Simulation summary

compound, symmetry, system, theory, remark, result, expt.
tetragonal ordered TiTaGe0.5Si0.5, "P4mm, tetragonal", "neutral Va_Ge, simulation box of 24 atoms", OFR2, -, density of states within about 0.4 eV of the Fermi level 0.762 states/eV per atom, -
NaCl-type InAs, -, "Co_In, 1-in-27 replacement", DFT (r2SCAN), -, lattice constant a 5.669 Å; mean distance from the doped site to its 6 nearest neighbours 2.416 Å; change in volume per atom -0.840 %, -
trigonal SrLaIr, "P3m1, trigonal", "Y_La, 1-in-9 replacement", rVV10, -, density of states within about 0.4 eV of the Fermi level 0.511 states/eV per atom, -
cubic Sc6Ga2O, "Fm-3m, cubic", "neutral Ga_Sc, 36-atom cell, chemical potentials of the pure elements", SevenNet-l3i5 (machine-learned potential), -, formation energy -0.2 eV, -
monoclinic BiTeO4, "Cc, monoclinic", "neutral Bi_Te (6-fold site), 24-atom cell, chemical potentials of the pure elements", DFT-PBEsol, -, formation energy 2.3 eV, -
CaTlBr3, -, "Na substituting for Ca in a sheet, 1 in 6", hybrid DFT (HSE06), -, lattice constant a 4.311 Å; lattice constant b 11.94 Å; height between the outermost atoms 4.446 Å; mean distance from the doped site to its 6 nearest neighbours 3.006 Å; change in area per atom -1.142 %, -
tetragonal Ta4AlS8, "I-4m2, tetragonal", "neutral N_i, simulation box of 26 atoms", DFT-PBEsol, -, density of states within about 0.4 eV of the Fermi level 0.349 states/eV per atom, -
orthorhombic Ca2BiPO6, "Cmc2_1, orthorhombic", -, MACE-MPA-0+D3(BJ) (machine-learned potential), -, elastic Debye temperature 365.1 K, -
tetragonal Sr2BiF2, "I4/mmm, tetragonal", -, r²SCAN+SOC, -, density of states within about 0.2 eV of the Fermi level 0.145 states/eV per atom, -
orthorhombic Bi2Te3, "Pnma, orthorhombic", "free-standing 2D crystal, 1-layer slab", r²SCAN+rVV10, -, electron affinity 4.1 eV, Bi2Te3 (R-3m): electron affinity = 5.2 eV
(100) orthorhombic NiCu surface, "Pnma, orthorhombic", t_film = 10.5 Å, hybrid DFT (HSE06), doubtful, net magnetic moment 0.4 μB/atom, -
tetragonal Hf5Zr2C7, "I4/mmm, tetragonal", "N_C (next to 2 Hf and 4 Zr), doped with 14.3% nitrogen", DFT (r2SCAN), -, density of states within about 0.4 eV of the Fermi level 0.132 states/eV per atom, -
(11-20) hexagonal Zr4C2SbS surface, "P-6m2, hexagonal", t_film = 8.5 Å, PET-OMat-S (machine-learned potential), -, surface energy 1.8 J/m2, -
monoclinic LaYRu2Zn, "Cm, monoclinic", "Ti_Y, 1-in-6 replacement", DFT-PBEsol, -, density of states within about 0.4 eV of the Fermi level 0.785 states/eV per atom, -
LaNi2Al3, P6/mmm, -, r²SCAN+rVV10, -, density of states within about 0.4 eV of the Fermi level 0.621 states/eV per atom, -
monoclinic ordered Zn0.5Hg0.5S0.5Se0.5, "Cc, monoclinic", -, DFT-PBEsol, -, formation energy -0.5 eV/atom, -
spinel ZnV2O4, -, "Pt_V, 1-in-8 replacement", DFT-PBEsol, not the ground state, lattice constant a 8.378 Å; mean distance from the doped site to its 6 nearest neighbours 2.105 Å; change in volume per atom 1.916 %, -
tetragonal Au5InGe, "P4/mmm, tetragonal", -, DFT-PBEsol, -, density of states within about 0.4 eV of the Fermi level 0.316 states/eV per atom, -
(100) tetragonal In2AlPSb2 surface, "I-4m2, tetragonal", t_film = 4.4 Å, DFT (r2SCAN), -, surface energy 0.5 J/m2, -
monoclinic SrAu3Ge, "C2/m, monoclinic", -, AM05, "doubtful: the average over energy may be far from the value at the Fermi level itself, and can even change the other way", density of states within about 0.4 eV of the Fermi level 0.371 states/eV per atom, -
(110) monoclinic La3NTeSe surface, "P2_1/m, monoclinic", t_film = 11.4 Å, DFT (LDA), -, calculated band gap 0.0 eV, -
cubic Ba2Ir3O9, "I23, cubic", "La_Ba, 1-in-4 replacement", DFT (r2SCAN), -, lattice constant a 9.393 Å; mean distance from the doped site to its 9 nearest neighbours 2.689 Å; change in volume per atom -1.869 %, -
rhombohedral SrIr2CuGa4, "R-3m, rhombohedral", -, r²SCAN+SOC, -, density of states within about 0.2 eV of the Fermi level 0.429 states/eV per atom, -
rhombohedral KLi2As, "R-3m, rhombohedral", "neutral Li_i, simulation box of 52 atoms", r²SCAN+rVV10, -, calculated widest gap near the Fermi level 0.811 eV; calculated gap between filled and empty levels 0.000 eV, -